First-principles data

Formula	System	Theory	Longitudinal acoustic velocity along c (open circuit) [km/s]
wurtzite AlN containing 29.2 at.% scandium relative to total cations	stress-free, Al₃₄Sc₁₄N₄₈ SQS supercell, one configuration	r2SCAN+rVV10	9.16
O-substituted wurtzite AlN (anion-site fraction 12.5%) with compensating cation vacancies (cation-site fraction 4.17%)	Al₄₆N₄₂O₆ periodic cell, no epitaxial constraint, relaxed lattice	r2SCAN+rVV10	10.77